Cl-adsorbed hcp Ru(10$\bar{1}$0) surface with one Cl adatom per surface cell (cut leaving the top layer 0.78 Å over the layer below, lateral cell area 92 Å²) was studied in r2SCAN (remark: not checked against measurements), where its share of surface-reflected electrons that conserve k∥ equals 0.78 and its interband share of electron reflection equals 0.55.
N at the Σ5 (210)[001] symmetric tilt grain boundary in fcc Rh (interstitial solute, areal density 6.19 nm⁻²) was studied in LAK + Landauer transport (remark: the same calculation in r2SCAN missed its lab check on pure metals' clean boundaries), where its additional specific resistance due to the solute equals 0.306 fΩ m², its RA product equals 0.608 fΩ m², its average probability of electron reflection equals 59.1 % and its G/A (Landauer) equals 0.9718 ×10¹⁵ S/m².
Within ωB97M(2)//PBE0-D3(BJ), the gas-phase reaction Ti(C5Me5)(OMe)3 + H2O → Ti(OH)(OMe)3 + C5Me5H (remark: not checked against measurements) is found to have a 298 K reaction enthalpy of 32.7 kJ mol⁻¹.
An O atom (bonded to 1 In, 1 Ga and 2 Zn; 2.83 Å from the defect) at interstitial H (charge -1; as a hydroxyl; nearest metals Zn at 2.4 Å, Zn at 2.5 Å, Zn at 2.5 Å, Ga at 2.7 Å and In at 2.8 Å) in amorphous 5:1:6 indium-gallium-zinc oxide was studied in LAK on r2SCAN geometries (remark: such values missed their lab check; a learned potential made the glass; it may ionize in a larger cell; metals trap two of the electrons, and in HSE06 such forms are almost never as stable as charge +1; includes a lasting rearrangement of the glass), where its ¹⁷O quadrupolar coupling constant C_Q equals -1.66 MHz.
the production of CF$_{3}$⁻ plus MoCl$_{5}$ by dissociative attachment of a free electron to vapor-phase Mo(CF$_{3}$)Cl$_{5}$ was studied in B2GP-PLYP-D3(BJ)//ωB97X-D3(BJ) (remark: not checked against measurements), where its reaction threshold energy from thermochemistry at 0 K equals -1.05 eV.
Within r2SCAN, B on Mg's site in MgO in Fm-3m (in its lowest form at each charge) (remark: not checked against measurements) is found to have a V$_{rel}$ (q = -1, E$_{F}$ = VBM) of 10.5 Å3, a relaxation volume for q = -1, E$_{F}$ at the CBM of 0.7 Å3, a (dE_f/dε_∥)_min over orientations, (001) biaxial strain, tension positive, q = -1, E$_{F}$ = E$_{VBM}$ of -252 meV/%, a max. slope of formation energy vs. (001) biaxial tensile strain across orientational variants of the defect, q = -1, E$_{F}$ = VBM of -102 meV/%, a lowest slope of formation energy vs. tensile strain among defect orientations, uniaxial stress along [110], charge -1, Fermi level at the valence band maximum of -120 meV/% and a formation energy change per unit tensile strain under [110] uniaxial stress, highest value over orientations, q = -1, E$_{F}$ at the valence band maximum of -49 meV/%.
An O atom (bonded to 3 W of the surface) of reacted CO2 (split into CO (on W) and O (on W)) on adsorbate-free W (110) facet (areal coverage of 0.88 per square nanometer) was studied in PBEsol ΔSCF on r2SCAN+rVV10 geometries (remark: not checked against measurements; other products may be lower), where its ΔBE(O 1s) vs. O bonded to C in CO$_{2}$(g) (adsorbate-free surface work function Φ added) equals -5.67 eV.
the gas-phase dissociative electron attachment e⁻ + CoCl3 → CoCl2⁻ + Cl was studied in ωB97M-V//ωB97X-D3(BJ) (remark: not checked against measurements), where its reaction threshold energy from thermochemistry at 0 K equals -0.92 eV.
Within RPBE ΔSCF on r2SCAN+rVV10 geometries, an N atom (bonded to 2 C and Si, and to Si of the surface; one of 2 alike) of intact adsorbed SiH2(NEt2)2 on Si-terminated bare CoSi$_{2}$(111) surface (outermost trilayer Si-Co-Si) (areal coverage of 0.91 per square nanometer) (remark: not checked against measurements; partly dissociated, with a bond stretched by over 18%; at best metastable, as a reacted form is lower) is found to have a core-level N 1s binding-energy shift (relative to N bonded to 2 C and Si in gaseous SiH2(NEt2)2, after adding the adsorbate-free surface's work function) of 0.04 eV.
Within r2SCAN+rVV10, MoCl$_{5}$ adsorbed on the (0001) face of β-Si$_{3}$N$_{4}$ carrying 6.0 × 10¹⁴ cm⁻² NH$_{2}$ and 6.0 × 10¹⁴ cm⁻² NH (associative (non-dissociative) adsorption at 0.67 nm⁻²) (remark: the gap nearly closes, so it's sensitive to the cell and method) is found to have a shortest Mo(adsorbate)-N(surface) bond length of 2.35 Å, a smallest H-acceptor separation among surface-donated N-H···Cl hydrogen bonds of 2.37 Å and a largest change in Mo–Cl bond distance upon adsorption of 0.145 Å.
a free-standing (100) film of 7 cation layers cut from cubic (fluorite, Fm-3m) CeO2 (bare) was studied in r2SCAN+rVV10 (remark: not checked against measurements), where its mean effective coordination number CN_eff for cation plane 1 from the top surface and its counterpart from the bottom surface equals 5.3, its mean effective coordination number CN_eff for cation plane 2 from the top surface and its counterpart from the bottom surface equals 7.5, its mean effective coordination number CN_eff for cation plane 3 from the top surface and its counterpart from the bottom surface equals 7.9 and its mean effective coordination number CN_eff for cation plane 4 from the top surface and its counterpart from the bottom surface equals 7.9.
Within scalar-relativistic r2SCAN, a neutral Si atom interacting with a neutral Mo atom in vacuum (spin-polarized (unrestricted), lowest state found) is found to have a difference between the numbers of majority- and minority-spin electrons at 1.8 Å of 4.
Within RPBE//rev-vdW-DF2, the reaction Ni(iPr-dad)2(g) + SiH3CH3(g) → NiSi(s) + 11/3 CH3CCH(g) + 2 CH3CN(g) + 2 HCN(g) + 23/3 H2(g) (iPr-dad: 1,4-diisopropyl-1,4-diazabutadiene) (remark: this method missed its lab check, putting depositions too far uphill) is found to have a reaction energy from total electronic energies of 10.84 eV, a ΔG at 200 °C with each gas at 1 bar of -0.75 eV, a ΔG at 300 °C with each gas at 1 bar of -2.75 eV and a ΔG at 400 °C with each gas at 1 bar of -4.76 eV.
Within PBEsol, H at the coincidence interface of Cu(111) with bcc Ta(110) (one solute per 0.78 nm² of interface, lattice-matched at 14:10 surface cells with a 10.2° twist, mismatch strain of 3.1% and -2.7% taken up by Ta) (remark: not checked against measurements; an idealized interface, with no sites tried inside the Ta) is found to have an E$_{seg}$ at the most stable segregation site, relative to an interstitial site in bulk Cu (negative if bound) of -0.69 eV.
A Zn atom (neighbours O at 2.01, 2.04, 2.05, 2.19 and 2.33 Å; nearest metal Zn at 2.93 Å; 2.93 Å from the defect) at interstitial H (charge +1; as a hydroxyl; nearest metals Ga at 2.4 Å, Zn at 2.5 Å, Zn at 2.8 Å, Zn at 2.9 Å and Zn at 2.9 Å) in amorphous 1:3:2 indium-gallium-zinc oxide was studied in HSE06 on r2SCAN geometries (remark: such values missed their lab check; a learned potential made the glass), where its nuclear quadrupole coupling constant C_Q of ⁶⁷Zn equals 26.5 MHz and its quadrupole asymmetry parameter η equals 0.64.
The band of the O-H stretch of OH bonded to two Al (the 3rd highest in wavenumber of 3 such; one mode per cell) on amorphous Al$_{2}$O$_{3}$ slab bearing 7.2 OH per square nanometer of surface (A$_{cell}$ = 1.1 nm²) was studied in r2SCAN+rVV10 (remark: one small patch, and a learned potential made the glass), where its mean length of the bonds involved in the stretch equals 0.976 Å and its longitudinal Cartesian force constant between the bonded atoms equals 42.9 eV/Å².
Within a collision-limit estimate on r2SCAN-D4//PBE0-D3(BJ), the gas-phase reaction [Cd(NMe2)2]2 → 2 Cd(NMe2)2 (remark: not checked against measurements) is found to have a log10 of an upper bound on the high-pressure rate constant in s⁻¹ at 200 °C of 5.2, a log10 of an upper bound on the high-pressure rate constant in s⁻¹ at 300 °C of 7.7 and a log10 of an upper bound on the high-pressure rate constant in s⁻¹ at 400 °C of 9.4.
The reaction P=O + H2O → P(OH)-OH of one molecule with one P=O bond in borophosphosilicate glass with three B and two P to 14 Si (modelled as Si28B6P4O75) (at one 1.45 Å bond picked for a low transition state, with the attacked P bonded to 4 O, and the double bond's O to 1 P) was studied in PBE0-D3(BJ) on r2SCAN+rVV10 geometries (remark: the glass is a bond-switching model; the highest of 2 saddles; a higher saddle may lie on the way), where its calculated E$_{LUMO}$ − E$_{HOMO}$ at Γ for the TS cell equals 7.74 eV.
gaseous CoMe (name: methylcobalt) was studied in ωB97M-V//ωB97X-D3(BJ), where its lowest-energy spin multiplicity equals 3.
Within DLPNO-CCSD(T)/CBS//B3LYP-D4 plus ωB97M-V/SMD solvation, the aqueous cleavage of the Si-O bond of Si(CH3)(OH)2-OSiH3 (a cluster model of a low-k organosilicate) by H3PO4 (3 further explicit waters, etchant at 1 mol/L, associative path) (remark: this method missed its lab check; the change with temperature is unreliable) is found to have a log10 of the Eyring rate constant per bond (s⁻¹) at 80 °C and 1 M etchant of -3.1 and a log10 of the Eyring rate constant per bond (s⁻¹) at 160 °C and 1 M etchant of -2.1.
Within optB88-vdW//rev-vdW-DF2, the formation of MoNCl$_{2}$* and H* from Mo(NH)Cl$_{2}$* on the Mo/N-terminated β-Mo$_{2}$N(001) slab (remark: this method puts whole depositions too far uphill) is found to have a reaction energy with each species adsorbed separately of -0.09 eV.
Within PBE0-D3(BJ), the gas-phase reaction Ti(C5Me5)(OMe)3 + H2 → TiH(OMe)3 + C5Me5H is found to have a transition-state imaginary wavenumber (magnitude) of 131 cm^-1, a H-H distance of the breaking bond at the TS of 1.597 Å, a Ti···C separation in the TS structure for the bond undergoing scission of 2.549 Å, a transition-state C-H bond length (bond being formed) of 1.178 Å and a transition-state Ti-H bond length (bond being formed) of 1.755 Å.
Within B2GP-PLYP-D3(BJ)//ωB97X-D3(BJ), the gas-phase ion-pair formation e⁻ + MnO3Cl → MnO2Cl⁺ + O⁻ + e⁻ (remark: not checked against measurements; the double hybrid and the other functionals disagree) is found to have a reaction threshold energy from thermochemistry at 0 K of 17.50 eV.
Interstitial Ru in tetragonal BaTiO3 in P4mm was studied in r2SCAN with HSE06 band edges (remark: the perfect host is probably unstable at 0 K; a lower state may be missing; a charge may not be stable; such peaks were too low in GaN), where its E$_{em}$ (radiative h⁺ capture, initial charge +2) equals 1.03 eV.